First-principles data

GaSbSe3 (space group R3m) was studied in r2SCAN+rVV10, where its volume equals 26 Å³ per atom.